First-principles data

When an O atom (bonded to 1 Ga and 3 Zn; 3.44 Å from the defect) at interstitial H (charge -1; as a hydroxyl; nearest metals Zn at 2.4 Å, Zn at 2.4 Å, Ga at 2.5 Å, Zn at 2.9 Å and Zn at 3.1 Å) in a-GaZnO (Ga:Zn = 1:2) is calculated with r²SCAN (remark: such values missed their lab check; a learned potential made the glass; metals trap two of the electrons, and in HSE06 such forms are almost never as stable as charge +1; includes a lasting rearrangement of the glass; the sign means little, as η is near 1), the quadrupole coupling C_Q of ¹⁷O is -2.54 MHz and the field-gradient asymmetry η is 0.99.
We ran PBEsol (partly with r2SCAN force constants) + T-matrix and Boltzmann transport on lanthanum replacing boron in cubic BP (charge +1, 1 unpaired electron, La relaxed off the site, no free-carrier scattering, 1e20 defects/cm³) (remark: the same calculation in r2SCAN missed its lab check on dopants that give free carriers; leaves out scattering by the defect's spin or reorientation; rough, as its electronic state depends on the k-points; sensitive to a small gap between the defect's levels) and found that its mean phonon-defect scattering rate (1.5 THz) is 12 ns⁻¹, its mean phonon-defect scattering rate (2 THz) is 47 ns⁻¹, its mean phonon-defect scattering rate (3 THz) is 260 ns⁻¹, its mean phonon-defect scattering rate (4 THz) is 56 ns⁻¹, its mean phonon-defect scattering rate (6 THz) is 140 ns⁻¹ and its mean phonon-defect scattering rate (8 THz) is 160 ns⁻¹.
When an H atom (of a hydroxyl; nearest O at 0.963 and 2.13 Å; its O has Ga at 2.03 Å (which has 5 O), In at 2.22 Å (6 O), In at 2.23 Å (5 O)) at interstitial H (charge +1; as a hydroxyl; nearest metals Zn at 2.4 Å, Ga at 2.5 Å, Ga at 2.5 Å, In at 2.7 Å and In at 2.8 Å) in amorphous In-Ga-Zn oxide (In:Ga:Zn = 1:4:1) is calculated with LAK on r2SCAN geometries (remark: such values missed their lab check, which had only other elements; a learned potential made the glass), the quadrupole coupling C_Q of ²H is 0.304 MHz and the field-gradient asymmetry η is 0.03.
We ran HSE06 on r2SCAN geometries on a Ga atom (bonded to 4 O; 3.30 Å from the defect) at interstitial H (charge -1; as H on metal; nearest metals Ga at 1.6 Å, In at 1.9 Å, Ga at 2.9 Å, Ga at 3.3 Å and In at 3.6 Å) in a-InGaO (In:Ga = 1:2) (remark: such values missed their lab check; a learned potential made the glass; usually not the lowest form at this charge) and found that its quadrupole coupling C_Q of ⁷¹Ga is -23.0 MHz.